DFT results

| crystal | system | method | remark | result |
|---|---|---|---|---|
| interstitial H near the interface of SiO2 on the polar faces of GaN | 5.0 Å into the GaN from interface 1, the Ga face, (0001), of GaN against SiO2, bonded to 1 N at charge +1, bonded to 3 Ga at charge -1 | DFT (r2SCAN) | one site in one model; one charge is only metastable; the same calculation in HSE06 missed its lab check | E(+1/0) − EV, with EV of GaN 3.10 eV |
| reaction 3 Ir(CH2CHCH2)(CO)3(g) + 10 SiH3Cl(g) → Ir3Si5(s) + 3 CH3CHCH2(g) + 5 SiCl2(g) + 9 CO(g) + 27/2 H2(g) | - | RPBE//rev-vdW-DF2 | this method missed its lab check, putting depositions too far uphill | ΔEel for the reaction 5.39 eV; reaction Gibbs energy at 200 °C with all gaseous species at partial pressures of 1 bar -6.18 eV; reaction Gibbs energy at 300 °C with all gaseous species at partial pressures of 1 bar -8.38 eV; reaction Gibbs energy at 400 °C with all gaseous species at partial pressures of 1 bar -10.58 eV |